ordered TaWS1.5Se2.5 (P3m1, trigonal) | r²SCAN-L | density of states within about 0.4 eV of the Fermi energy 0.343 states/eV per atom
dialuminum tritelluride (Al2Te3) (Cc, monoclinic), (010) slab, slab thickness = 12.7 Å | LAK (remark: doubtful: it includes the strain energy of another functional's geometry) | surface energy per unit area 0.4 J m-2
L10 VPt, (110) slab, slab thickness = 9.4 Å | r²SCAN+SOC | density of states within about 0.2 eV of the Fermi energy 0.987 states/eV per atom
Ba2Ag2HfS5 (P-1, triclinic) | mBEEF | calculated band gap 0.7 eV